First-principles data

Compound  Symmetry  Case  Functional  Remark  Result
NaKTe  No. 216  -  DFT (PBEsol)  without LO-TO splitting  ω$_{max}$(Γ) 136 cm-1
CoMnO$_3$  No. 146  -  DFT (r2SCAN)  doubtful  atomic volume 9.6 Å³/atom
Nb3V2Zn  Cmmm  -  PET-OMAD-S (machine-learned potential)  -  atomic volume 15.4 Å³/atom
Nb2CoIr  P4/mmm  -  DFT (PBEsol)  -  near-Fermi-level density of states (DOS, window half-width ≈ 0.4 eV) 0.975 states/eV per atom; highest Γ-point phonon frequency of the simulation cell 272.6 cm-1; excess enthalpy over a mechanical mixture of P4/mmm NbIr and P4/mmm NbCo 7.586 meV per atom
Zn5S3SeTe  R3m  +3% biaxial strain in the (10-10) plane, other dimensions held  DFT (PBEsol)  -  frequency of the lowest Γ-point optical mode (negative values denote imaginary frequencies) 37.22 cm-1
Be$_4$Te$_3$Se  No. 38  -  AM05  -  frequency of the lowest Γ-point optical mode (negative values denote imaginary frequencies) 28.42 cm-1
ZrPt$_6$Si$_4$  No. 187  -  DFT (r2SCAN)  -  heat of formation -0.81 eV atom⁻¹
YZrInGa  No. 99  -  SevenNet-l3i5 (machine-learned potential)  without LO-TO splitting  ω$_{max}$(Γ) 166 cm-1